Simulation summary

LaCr₂P₂ (101) [#139] (film thickness 7.1 Å) was studied in DFT (LDA) (remark: doubtful), where its work function equals 4.40 eV.

Within rVV10, SbVS4 [C2/m] (remark: doubtful: the cell's symmetry or starting geometry may have kept it from a lower structure) is found to have a formation energy of -0.59 eV/atom.

Within DFT-r2SCAN, Mg₂PdGa₈ [#123] is found to have a density of states within about 0.4 eV of the Fermi level of 0.333 states/eV per atom.

Neutral interstitial H (Hᵢ) in PtNi₄ [#87] (30-atom supercell, Ni-rich conditions) was studied in SOGGA11 (remark: doubtful: it includes the strain energy of another functional's geometry), where its formation energy equals 0.54 eV.

Within N12, CdHg₂SSe₂ [#36] is found to have a volume of 27.9 Å³/atom.

Within PET-OMAD-S (machine-learned potential), MgPdGa [#189] is found to have a lowest optical phonon at the zone centre (negative if imaginary) of 98.27 cm⁻¹.

Within DFT-HSE06, Sr6Au9Ag3Al10Cd2 [P2] (far pair) (remark: doubtful: it includes the strain energy of another functional's geometry) is found to have an interaction energy of the pair (negative for attraction) of 0.022 eV.

Within DFT-PBEsol, F substituting for O (next to 2 Y) in BaY2O4 [Cmcm] (1 in 16) is found to have a substitution energy of 0.08 eV.

InGeS₃ [#12] was studied in r²SCAN+D3(BJ), where its theoretical smallest direct gap equals 1.224 eV.

Within MACE-MPA-0+D3(BJ) (machine-learned potential), an I atom occupying a Te lattice site (I_Te) (site 1 of 3) in Mg₂CdTe₃ [#9] (sublattice concentration 1/18) is found to have a substitution energy of 0.11 eV.

The (11-20) surface of SrIn2SnO6 [R-3] (8.3 Å film) was studied in HISS+SOC (remark: doubtful: it includes the strain energy of another functional's geometry), where its surface energy equals 1.14 J/m2.

Within DFT-HSE06, Sr₂Ca₂Mg (110) [#139] (film thickness 8.8 Å) (remark: doubtful: it includes the strain energy of another functional's geometry) is found to have a surface energy of 0.44 J/m2.

Zr₃Mn₃Ge₂Si (101̄0) [#189] (film thickness 11.3 Å) was studied in MACE-MPA-0 (machine-learned potential), where its surface energy equals 1.94 J/m2.

Within rVV10, a neutral Pd-site vacancy (V_Pd) (site 3 of 5) in WPd₁₂In₃ [#123] (calculated in a cell of 32 atoms) is found to have a density of states within about 0.4 eV of the Fermi level of 0.529 states/eV per atom.

A P atom occupying an As lattice site (P_As) (site 4 of 6) in BaAs₂ [#7] (sublattice concentration 1/24) was studied in DFT-HSE06, where its substitution energy equals 0.08 eV.

Within DFT-HSE06, Ag₂CdGeS₄ [#31] is found to have a formation energy of -0.44 eV/atom.

Within WC, a neutral Ba interstitial in BaPbSn2O6 [Pmm2] (40-atom cell) is found to have a theoretical widest gap near the Fermi level of 0.403 eV and a theoretical gap between filled and empty levels of 0.000 eV.

Within DFT-PBEsol, a slab model of the (100) surface of ZrRu₂Si₂ (thickness: approx. 8 Å, indexing: ordered cell, substitution: Pd for outermost Ru) is found to have a net magnetic moment of 0.05 μB/atom.

Within DFT-PBEsol, MgTiTa [#129] is found to have a theoretical band gap of 0.00 eV.

Within DFT-PBEsol, a Ta atom occupying a vanadium lattice site (Ta_V) in VAu₃ [#59] (sublattice concentration 1/8) is found to have a substitution energy of -0.27 eV.

Lu₃Te₂SeH₃ [#155] was studied in SCAN+rVV10, where its hole mass (harmonic mean over directions) equals 0.177 m_e and its energy of mixing from LuTeH and LuSeH in the P-6m2 structure equals 24.69 meV/atom.

Within SG4, Mg2Zr3Pd3 [P63/mcm] is found to have a density of states within about 0.4 eV of the Fermi level of 0.811 states/eV per atom.

Within PET-OMAD-S (machine-learned potential), RbKMg₂BiSb [#44] is found to have a volume of 33.1 Å³/atom.

Within DFT-HSE06, a neutral N-site vacancy (V_N) (next to 4 Hf and 2 Sc) in Sc₃Hf₅N₈ [#166] (32-atom supercell, referenced to the pure elements) (remark: doubtful: it includes the strain energy of another functional's geometry) is found to have a formation energy of 3.66 eV.